Computed values

tetragonal La₂HfO₄ [I4/mmm] was studied in r²SCAN, where its density equals 7.38 g/cm³, its energy above competing phases equals 133 meV/atom and its cohesive energy equals 7.01 eV/atom.

monoclinic aluminium phosphate [P2] was studied in r²SCAN, where its density equals 2.38 g/cm³, its energy above competing phases equals 207 meV/atom and its cohesive energy equals 5.71 eV/atom. Experimentally, AlPO4 (trigonal, P3121) has a density of 2.556 g/cm³ (single crystal, 298 K).